- Cd7Sn (P4/mmm), +3% shear strain between [001] and [100]: DFT (LDA) (remark: doubtful) energy relative to the unstrained cell -0.537 meV/atom
- ZnTe (F-43m), +1.2% biaxial strain in the (001) plane: DFT-PBE energy relative to the unstrained cell 1.456 meV/atom, mean in-plane stress, positive in tension 0.702 GPa
- ZrTiNbN3 (Imm2), -2.25% uniaxial strain along [100], other dimensions held: PET-OMAD-S (machine-learned potential) energy relative to the unstrained cell 7.191 meV/atom, uniaxial stress, positive in tension -10.05 GPa
- AuGaSSe (Cm), +1% biaxial strain in the (001) plane: r2SCAN+D3(BJ) energy relative to the unstrained cell 1.673 meV/atom, mean in-plane stress, positive in tension 1.242 GPa
- In4Ga2P3As3 (Cm), +2% uniaxial strain along [001], other dimensions held: DFT-PBEsol energy relative to the unstrained cell 2.840 meV/atom, uniaxial stress, positive in tension 1.883 GPa
- Ni2Cu5 (R-3m), -2.4% biaxial strain in the (0001) plane: MEAM (force field) energy relative to the unstrained cell 14.87 meV/atom, mean in-plane stress, positive in tension -9.266 GPa
- Ti3GeO8 (Cmmm), -2.4% biaxial strain in the (010) plane: MACE-MPA-0 (machine-learned potential) energy relative to the unstrained cell 22.05 meV/atom, mean in-plane stress, positive in tension -14.88 GPa
- Ni2Si (Pnma), -3% biaxial strain in the (001) plane: PET-MAD-S 1.6 (machine-learned potential) energy relative to the unstrained cell 19.79 meV/atom, mean in-plane stress, positive in tension -10.56 GPa
- Ca2NBr (R-3m), +1.5% biaxial strain in the (0001) plane: DFT-PBEsol energy relative to the unstrained cell 4.022 meV/atom, mean in-plane stress, positive in tension 2.124 GPa
- MgSbF5 (P21/c), +1.6% biaxial strain in the (010) plane, other dimensions held: PET-MAD-S 1.6 (machine-learned potential) energy relative to the unstrained cell 2.149 meV/atom, mean in-plane stress, positive in tension 1.540 GPa
- MgSc7 (P-6m2), +2.4% biaxial strain in the (0001) plane, other dimensions held: PET-OMat-S (machine-learned potential) energy relative to the unstrained cell 9.888 meV/atom, mean in-plane stress, positive in tension 2.570 GPa
- CSi3 (P-4m2), +2.25% shear strain between [100] and [001]: DFT-r2SCAN (remark: doubtful: it includes the strain energy of another functional's geometry) energy relative to the unstrained cell 2.910 meV/atom